According to r2SCAN meta-GGA, Ba2RuO6 (No. 44) has a volume per atom of 14.6 Å³/atom.